Within HSE06 hybrid DFT, Cl on the O site (Cl_O) (site 4 of 4) in CoNa₄O₄ (#2) (1 in every 16 substituted) (remark: not the ground state) is found to have a substitutional energy of -0.2 eV. Bi substituting for Ti in orthorhombic LaTiO3 (Pnma) (1 in 8) was studied in r2SCAN meta-GGA, where its substitutional energy equals 7.5 eV.